La2Zr3Si4 [P21/c]
functional: r2SCAN meta-GGA
volume per atom: 21.8 Å³ per atom

Y₂ZrO₅ [#62]
functional: r²SCAN+rVV10
volume per atom: 11.7 Å³ per atom

ScMoB₄ [#51]
functional: r2SCAN meta-GGA
volume per atom: 9.2 Å³ per atom

L11 NiCu
functional: OFR2
volume per atom: 10.7 Å³ per atom